ordered WGe$_{0.5}$Si$_{1.5}$ (space group P2$_{1}$/m), (010) slab, 9.1 Å thick by PBEsol → γ$_{surf}$ 2.36 J m-2
Mo$_{2}$Ta$_{3}$ (space group I4/mmm), (110) slab, 6.8 Å thick by PET-MAD-S 1.6 (machine-learned potential) → γ$_{surf}$ 2.92 J m-2
AlZn$_{2}$Cu$_{5}$ (space group I4/mmm), (100) slab, 9.3 Å thick by HSE12s (remark: doubtful: it includes the strain energy of another functional's geometry) → γ$_{surf}$ 1.28 J m-2
GaZnCuSe$_{3}$ (space group Cm), (010) slab, 4.0 Å thick by PET-MAD-S 1.6+D3(BJ) (machine-learned potential) → γ$_{surf}$ 0.48 J m-2